Simulation summary

Q: What does DFT (r2SCAN) give for Pb5Au2 (R-3m, no. 166) (at 1 GPa)?
A: The V/N is 28.7 Å^3/atom.